Calculated properties

When a Ga adatom on Cu(110) is calculated with GGA-PBEsol (remark: the same calculation in r2SCAN+rVV10 missed its lab check on metal adatoms), the adsorption energy from the free atom (negative if bound) is -3.704 eV.